Computed values

orthorhombic ZnPSe in Pmn21, no. 31 / PBEsol (remark: without LO-TO splitting) / highest-frequency Γ mode without LO–TO splitting 406 cm^-1
hexagonal SrIn2Ag3 in P6/mmm, no. 191 / MACE-MPA-0 (machine-learned potential) / formation enthalpy -0.24 eV per atom
3R β-CuCNS in R3m, no. 160 / PET-OMAD-S (machine-learned potential) / bulk elastic modulus 54 GPa
trigonal Ga3AlPAs3 in P3m1, no. 156, +2% biaxial strain in (0001), no Poisson relaxation / PBEsol (remark: without LO-TO splitting) / highest-frequency Γ mode without LO–TO splitting 362 cm^-1